Calculated properties

| crystal | space group | method | result |
|---|---|---|---|
| La4Co3 | R-3m | r2SCAN | PDOS(E_F) of lanthanum 5d orbitals per eV per atom of La 0.27; PDOS(E_F) of lanthanum 4f orbitals per eV per atom of La 0.043; PDOS(E_F) of cobalt 3d orbitals per eV per atom of Co 0.24 |
| Ba2Al3Ge | Pmm2 | r2SCAN | PDOS(E_F) of barium 5d orbitals per eV per atom of Ba 0.73; PDOS(E_F) of aluminum 3p orbitals per eV per atom of Al 0.39; PDOS(E_F) of germanium 4s orbitals per eV per atom of Ge 0.014; PDOS(E_F) of germanium 4p orbitals per eV per atom of Ge 0.17 |
| WFe2B | Cmcm | r2SCAN | PDOS(E_F) of tungsten 5d orbitals per eV per atom of W 0.51; PDOS(E_F) of iron 3d orbitals per eV per atom of Fe 0.49; PDOS(E_F) of boron 2p orbitals per eV per atom of B 0.12 |
| YbBeH4 | C2/c | r2SCAN | PDOS(E_F) of ytterbium 5d orbitals per eV per atom of Yb 0.021; PDOS(E_F) of ytterbium 4f orbitals per eV per atom of Yb 0.55; PDOS(E_F) of hydrogen 1s orbitals per eV per atom of H 0.003 |